rev-vdW-DF2 run on monoclinic SnCa₃Ge₂Te₆ (Pm) finished: potential well depth ΔE of the polar state = 5.3 meV atom⁻¹, polarisation reversal barrier = 5.3 meV atom⁻¹